DFT (r2SCAN) gives Rb2O2 (dirubidium peroxide) [Immm, #71] a ΔE_f of -1.13 eV/atom. Experiment gives Rb2O2 (Immm) a formation enthalpy of -472 kJ/mol (298 K).
DFT (r2SCAN) gives Sc3MgIr4 [Im-3m] a ΔE_f of -0.96 eV/atom.